Computed values

Calculations on the reaction O-SiH2(NEt2)* + O3 → O-SiH2(NEtCHMe-OOOH)* (oxidant's insertion; following O-H* + SiH2(NEt2)2 → O-SiH2(NEt2)* + HNEt2; the grafted Si is bonded to one O of the surface) on alpha-cristobalite SiO<sub>2</sub> (101) surface, single silanol coverage 4.9 /nm² (lateral cell area of 1.63 nm²) with RPBE//r²SCAN+rVV10 (remark: not checked against measurements; one determinant describes ozone poorly; other bonds change too) yield an energy barrier from a local minimum to a saddle point, largest along the path of 0.12 eV, a ΔE‡ measured from the infinitely separated reactants of 0.09 eV and an activation energy for the back reaction of 1.61 eV.
With ωB97M-V//r²SCAN+rVV10, we obtain for the reaction O-H* + InCl3 → O-InCl2* + HCl (first ligand exchange) on hydroxylated bixbyite In2O3(111), with 3.4 bridging OH per nm² (1.78 nm² cell) (remark: not checked against measurements) a binding energy before reaction (negative if bound) of -2.74 eV, an energy of the separated products relative to the separated reactants of -0.49 eV, a reaction energy from separated reactants to separated products, best site found of -0.75 eV, a ΔE<sub>rxn</sub> from the separated reactants to the adsorbed products, prior to desorption of -0.90 eV and an E<sub>des</sub> of the gaseous product of 0.42 eV.
Calculations on dissociation of adsorbed O<sub>2</sub> into 2 adsorbed O on Rh(211) precovered with 1.7 hexafluoroacetylacetonate per nm² (1.78 nm² cell, hfac: hexafluoroacetylacetonate) with rev-vdW-DF2 (remark: this method missed its lab check on clean surfaces' barriers; the layer has a lower arrangement that the search missed; the search may have missed a lower arrangement of the layer; the clean surface's cell may differ in width) yield a transition-state destabilization relative to the clean surface, both energies referenced to the gas (positive = less stable) of 0.19 eV.
Calculations on an N atom (in C6H14N; bonded to 2 C, and to 2 Zn of the surface) of the adsorbed product of the step SiH3* → SiH2* + H* (earlier: SiH3(NiPr2) dissociates at its bond to NiPr2) on bare wurtzite ZnO(10-10) (coverage 0.75 per nm²) with r²SCAN ΔSCF on r²SCAN+rVV10 geometries (remark: its lab check passed, but had no case like this; the product may have lower forms) yield a N 1s core ionization energy (relative to the vacuum level of the surface with no adsorbate, calibrated using one experimental peak) of 402.57 eV.
Calculations on Ga on Si's site near the interface of amorphous SiO2 on amorphous InGaZnO4 (1.3 Å into the amorphous SiO2 from interface 1, at a site bonded to 4 O) with HSE06 (remark: one site in one model) yield a M<sub>tot</sub> (spin) for charge state +1 of 0.00 μ_B, a Ga–O bond length, the shortest bond of the Ga atom, in charge state +1 of 1.750 Å and an IAO charge of the Ga atom, charge state +1 of 1.16 e.
With r²SCAN+rVV10, we obtain for an isolated slab with 2 metal-atom layers built from bulk non-polar Pbcn HfO<sub>2</sub> in the (111) orientation (indices based on a 4.9 × 5.7 × 5.2 Å unit cell, bare surfaces) (remark: not checked against measurements; it may have no barrier to the lower form; only metastable) a surface energy γ (mean of both faces) of 1.67 J m⁻², a ΔE vs. bulk monoclinic (P21/c) of 1373.5 meV per cation, an energy relative to the most stable structure found for this film of 74 meV per cation and an absolute difference in E<sub>vac</sub> between the top and bottom surfaces of 0.00 eV.
With PBEsol on HSE06 geometries, we obtain for a technetium dopant on an aluminum site in sapphire (alumina) (q = +3, S = 1/2, approximately C1 symmetry) a total spin population on the Al atoms of 0.03 electrons, a total spin population on the O atoms of 0.29 electrons and a total spin population on the Tc atoms of 0.68 electrons.
With RPBE on r²SCAN geometries, we obtain for indium diffusion by exchange with a vacancy in ruthenium aluminide (RuAl) in Pm-3m (Al-site substitutional–vacancy pair, vacancy also on the Al site) (remark: the same calculation in r2SCAN missed its lab check; a structure wasn't relaxed in its final electronic state; an upper bound; the vacancy wasn't relaxed in its final electronic state) an activation energy of diffusion at a fixed vacancy concentration of 2.73 eV.
With r2SCAN, we obtain for an O atom (bonded to 1 In, 1 Ga and 2 Zn; 2.69 Å from the defect) at an O vacancy holding two H (charge +2; as one H on metal and a hydroxyl; the missing O was bonded to 3 In and 1 Zn; nearest metals In at 2.1 Å, In at 2.3 Å, Zn at 2.3 Å, In at 2.6 Å and Ga at 3.3 Å) in non-crystalline In–Ga–Zn oxide with [In]:[Ga]:[Zn] = 4:1:1 (remark: not checked against measurements; a learned potential made the glass; without the cell's charged background, about 0.2 eV higher per unit of positive charge; with the core hole its sign may differ) an initial-state oxygen 1s core-electron binding energy minus its mean value in the film without defects of 0.41 eV and an initial-state ΔBE(O 1s) vs. the same atom without the defect of 0.14 eV.
Calculations on Mg-substituted polar orthorhombic Hf<sub>0.5</sub>Zr<sub>0.5</sub>O<sub>2</sub> with Mg on 6.25% of cation sites and 3.12% of the O sites vacant to compensate it (0% biaxially strained (001) film, disorder represented by a single Hf<sub>15</sub>Zr<sub>15</sub>Mg<sub>2</sub>O<sub>62</sub> SQS, concerted polarization flip along the tetragonal pathway) with LDA (remark: not checked against measurements; the tetragonal structure is distorted) yield a ΔE<sub>sw</sub> (switching barrier) of 32.1 meV per formula unit, a ΔE between final and initial polarization states, E<sub>final</sub> − E<sub>initial</sub>, with dopants kept on their original sites of 6.8 meV per formula unit and a half of the polarisation reversal 2P_s along the c-axis of 47.5 μC/cm².
With PBEsol on HSE06 geometries, we obtain for the fluorine-hydrogen pair (F<sub>O</sub>–H<sub>i</sub>) in zircon-type hafnium silicate (charge +1, spin 1/2, about C1 symmetry, nucleus: O with 1 Si at 1.60 Å and 2 Hf at 2.20 to 2.24 Å, 2.61 Å from the atom with the most spin) (remark: this charge is never the stable one) an isotropic ¹⁷O HFCC of -8.52 MHz, an anisotropic ¹⁷O hyperfine coupling constant b (A∥ = a + 2b) of -4.03 MHz, a ¹⁷O quadrupole coupling constant of 3.12 MHz and a spin density integrated over the atom's Voronoi cell of 0.024 electrons.
With HSE06 on r²SCAN+rVV10 geometries, we obtain for polar orthorhombic (Pca21) ZrO2 with Si on 3.12% of the cation sites and Ce on 3.12% of the cation sites (stress-free, one quasi-random Zr30SiCeO64 cell, uniform polarization reversal with the polar and spacer layers swapping roles) (remark: not checked against measurements) a ΔE<sub>sw</sub> (switching barrier) of 14.3 meV per formula unit.
Calculations on an In atom (bonded to 6 O; 2.87 Å from the defect) at interstitial H (charge -1; as a hydroxyl; nearest metals In at 2.6 Å, Zn at 2.6 Å, In at 2.6 Å, In at 2.9 Å and Zn at 2.9 Å) in amorphous indium zinc oxide with an atomic In:Zn ratio of 1:1 with HSE06 on r²SCAN geometries (remark: such values missed their lab check, which had only other elements; a learned potential made the glass; metals trap two of the electrons, and in HSE06 such forms are almost never as stable as charge +1; includes a lasting rearrangement of the glass) yield a QCC C_Q for In-115 of -218 MHz.
Calculations on a ruthenium interstitial in 4H-silicon carbide (4H polytype, charge -1, spin 1/2, about C1 symmetry, nucleus: Si with 3 C at 1.85 to 1.96 Å and 1 Ru at 2.16 Å, 2.16 Å from the atom with the most spin) with PBEsol on HSE06 geometries (remark: the isotropic part lacks core polarization) yield an isotropic part of the ²⁹Si hyperfine tensor of -37.9 MHz and an anisotropic HF interaction constant b for ²⁹Si (defined by A∥ = a + 2b) of -4.95 MHz.
With HSE06 on r²SCAN geometries, we obtain for the 18 In atoms in non-crystalline In–Ga–Zn oxide with [In]:[Ga]:[Zn] = 1:2:1 (undefected host, quenched structure no. 8) (remark: such values missed their lab check, which had only other elements; a learned potential made the glass) a mean absolute ¹¹⁵In NQCC (C_Q) over all In nuclei of 229 MHz, an average absolute nuclear quadrupole coupling constant (C_Q) of ¹¹⁵In for the 7 sites with 5-fold oxygen coordination of 275 MHz and an average absolute nuclear quadrupole coupling constant (C_Q) of ¹¹⁵In for the 11 sites with 6-fold oxygen coordination of 199 MHz.
Calculations on an O atom (bonded to 1 Ga and 2 Zn; 2.54 Å from the defect) at an O vacancy holding one H (charge +1; as H on metal; the missing O was bonded to 2 Ga and 1 Zn; nearest metals Ga at 1.8 Å, Ga at 1.8 Å, Zn at 2.6 Å, Zn at 3.2 Å and Ga at 3.4 Å) in non-crystalline In–Ga–Zn oxide with [In]:[Ga]:[Zn] = 1:3:6 with r2SCAN (remark: not checked against measurements; a learned potential made the glass; without the cell's charged background, about 0.2 eV higher per unit of positive charge; with the core hole its sign may differ) yield an initial-state oxygen 1s core-electron binding energy minus its mean value in the film without defects of -0.20 eV and an initial-state ΔBE(O 1s) vs. the same atom without the defect of 0.29 eV.
With PW6B95-D3(BJ)//ωB97X-D3(BJ), we obtain for the homogeneous gas reaction in which ScBr<sub>3</sub> and SiCl(CH<sub>3</sub>)<sub>3</sub> swap ligands to yield ScBr<sub>2</sub>Cl and SiBr(CH<sub>3</sub>)<sub>3</sub> (remark: not checked against measurements; the saddle lies below the separated products) an enthalpy barrier at 298 K with respect to the free reactants on the singlet potential energy surface of -10.0 kJ/mol.
Calculations on an O atom (bonded to 1 In and 3 Zn; 2.89 Å from the defect) at an O vacancy holding two H (charge +2; as one H on metal and a hydroxyl; the missing O was bonded to 2 In and 1 Zn; nearest metals Zn at 1.8 Å, In at 2.2 Å, In at 2.5 Å, In at 3.4 Å and In at 3.4 Å) in amorphous indium zinc oxide with an atomic In:Zn ratio of 5:1 with r2SCAN (remark: such values missed their lab check; a learned potential made the glass; the sign means little, as η is near 1) yield a ¹⁷O quadrupole coupling constant (C_Q) of -2.48 MHz and an electric-field-gradient (EFG) asymmetry η of 0.90.
With PBEsol, we obtain for P at the coincidence interface of Cu(111) with Ti-terminated TiN(111) (one solute atom per 0.66 nm², matched at 4:3 surface cells, rotated by 30°, TiN strained by -2.4% and -2.4%) (remark: the same calculation in r2SCAN missed its lab check; an idealized interface, with no sites tried inside the TiN; the conductor would break within itself first) a Rice-Wang ΔW<sub>sep</sub> per solute, solute retained on the cleaved Cu surface (< 0 embrittling) of -0.01 eV.
With TASK on r²SCAN+rVV10 geometries, we obtain for the short-circuited RuO<sub>2</sub>(100)/Pca2_1-Hf<sub>0.5</sub>Zr<sub>0.5</sub>O<sub>2</sub>(001)/RuO<sub>2</sub>(100) heterostructure with each electrode terminated by its O plane (8 cation planes thick, ordered alloy, rutile RuO2 strained to fit the film, abrupt single-domain model, polarization counted from cubic fluorite, with 1 O added for each outermost cation at its top interface, polarized away from the top interface) (remark: the same calculation in HSE06 missed its lab check; sensitive to spin) a Φ<sub>n</sub> (P pointing away from the interface) of 4.52 eV, an electron barrier Φ<sub>e</sub> at the interface with positive bound polarization charge of 2.51 eV, a p-type Schottky barrier with polarisation pointing away from the interface of 0.82 eV and a hole barrier Φ<sub>h</sub> at the interface with positive bound polarization charge of 2.83 eV.
Calculations on cyclo[CH(O)CHCHCHCH]_ads → cyclo[CCHCH(O)CHCH]_ads + H_ads at the iridium (100) surface with RPBE//rev-vdW-DF2 (remark: not checked against measurements) yield a Δ<sub>r</sub>E for separately adsorbed species of 0.40 eV.
Calculations on the reaction Se-Se + H2S → Se-SH + H-Se of one molecule with one Se-Se bond in vitreous GeSe<sub>2</sub> (at one 2.34 Å bond picked for a low transition state, with the attacked Se bonded to 1 Se and 1 Ge, and the leaving Se to 1 Se and 1 Ge at an angle of 102° to the bond, at the transition state) with r²SCAN+rVV10 (remark: a learned potential made the glass; other bonds change too) yield a Bader charge on the attacked Se atom of -0.09 e, a Bader charge on the leaving Se atom of -0.55 e, a Bader effective charge of the S atom originating from the molecule of -0.10 e and an atoms-in-molecules (AIM) net charge of the transferred hydrogen of 0.18 e.
Calculations on adsorbed Fe cluster of size n = 3 on Si(111) whose top Si atoms each carry one H (lowest-energy structure found, surface reactions included) with r²SCAN+rVV10 (remark: this method missed its lab check; an atom lies within the surface; the lowest form lies wholly beneath the top layer; it reacts with the surface, and a lower structure may well be missing) yield a per-atom dissociation energy of the supported cluster into isolated adatoms of 0.12 eV and an energy per atom relative to the bulk metal of 1.55 eV.
With r²SCAN molecular dynamics, we obtain for one impact of a neutral 35 eV Ar atom on clean Mo(110) surface (perpendicular incidence, nominal impact point 0.1 Å from the topmost Mo, incidence axis 0.10 Å from Mo in the top layer and 1.47 Å from Mo 2.1 Å below that layer, T<sub>s</sub> = 0 K, evaluated at the projectile's force maximum) (remark: one trajectory, not a mean) a force experienced by the projectile of 92.9 eV/Å, a projectile–Mo nearest-neighbor distance of 1.43 Å, a projectile depth below the topmost host atom (negative if above) of -1.32 Å and a projectile's kinetic energy of 1.99 eV.